Computed values

Q: What does PBEsol give for HgZn4S5 (space group I-4) (-0.8% biaxial strain in the (001) plane)?
A: The average volume per atom is 20.1 Å3/atom.

Q: What does HSE06 give for BiRuZrLi (space group F-43m)?
A: The average electron effective mass is 0.57 m0.

Task: estimate the PET-OMAD-S (machine-learned potential) result for RhBa₂ (space group P-3m1) (remark: without LO-TO splitting).
Answer: top zone-centre optical mode 96 1/cm

Task: estimate the r2SCAN-L result for Ta₃InB₈ (space group P6/mmm) (remark: doubtful: it includes the strain energy of another functional's geometry).
Answer: ΔH_f -0.39 eV/atom

Q: What does r2SCAN give for CdMg2OTe2 (space group C222)?
A: The average volume per atom is 22.9 Å3/atom.

Q: What does PBEsol give for Pt₃Ni₂Co₄ (space group C2/m)?
A: The B_0 is 248 GPa.

Task: estimate the WC result for NbLaCa₂O₆ (space group R3).
Answer: reciprocal of the direction-averaged inverse hole effective mass 3.125 m0

Task: estimate the DD-r2SCANH result for MgZn3Se3Te (space group Amm2) (-1.5% biaxial strain in the (001) plane).
Answer: calculated bandgap energy 2.62 eV

Q: What does LDA give for SnZnSSe (space group R-3m)?
A: The density of electronic states g(E) within roughly 0.2 eV on either side of the Fermi level is 0.119 states/eV per atom.

Task: estimate the HSE06 result for In2Al2PSb2As (space group Pmm2).
Answer: ΔH_f -0.33 eV/atom

Q: What does r2SCAN give for Al3PAsSb (space group C222) (-3% uniaxial strain along [010])?
A: The calculated bandgap energy is 1.28 eV.

Q: What does r2SCAN give for CuNiBa₂ (space group R3m)?
A: The average volume per atom is 34.3 Å3/atom.